Computed values

(0001)-oriented corundum-type In<sub>2</sub>O<sub>3</sub> surface, 4.9 Å slab by GGA-PBE → ionisation energy 5.62 eV; vs observed: In2O3 (Ia-3): ionisation energy 8.15 eV
(11-20)-oriented ordered Sn<sub>0.75</sub>Ge<sub>0.25</sub> surface (P3m1, #156), d<sub>slab</sub> = 4.5 Å, hydrogen termination by r²SCAN → ionisation energy 5.46 eV
ZnGeCl<sub>6</sub> (C2, #5), 2D sheet, 2-layer-thick film by r2SCAN+rVV10 → ionisation energy 8.01 eV
thallium tantalum sulfide (TlTaS<sub>3</sub>) (Pnma, #62), (010) slab, 3.5 Å slab by rev-vdW-DF2 → ionisation energy 6.47 eV